Simulation summary

ordered Hf$_{0.5}$Zr$_{0.5}$S$_2$, freestanding sheet; DFT-LDA; hole eff. mass (directional harmonic avg.) 0.238 m_0
orthorhombic SnHfO$_4$ (Cmmm, #65); LDA (VWN); calculated smallest valence-to-conduction band gap at the same k-point 2.244 eV
tetragonal ordered LiTa$_{0.5}$Nb$_{0.5}$O$_3$ (P4/m, #83); GGA-PBE; volume 11.5 Å3/atom
tetragonal iron(II) fluoride (P4$_2$/mnm, #136); LAK; calculated bandgap 0.00 eV
tetragonal Ga$_2$AlP$_2$Sb (I$\bar{4}$m2, #119); GGA-PBE; hole eff. mass (directional harmonic avg.) 0.147 m_0
tetragonal lithium manganese phosphate (P$\bar{4}$2$_1$m, #113); GGA-PBEsol (remark: not the ground state); formation energy -2.11 eV atom⁻¹
tetragonal Ba$_2$SrTi$_3$O$_9$ (P4mm, #99), -0.8% biaxial strain in the (001) plane; PET-MAD-S 1.6 (machine-learned potential); strain energy E$_s$ 1.517 meV per atom; mean in-plane normal stress in the tension-positive convention -2.427 GPa
monoclinic barium bismuthate (C2/m, #12); GGA-PBEsol; near-Fermi-level density of states (DOS, window half-width ≈ 0.2 eV) 0.033 states/eV per atom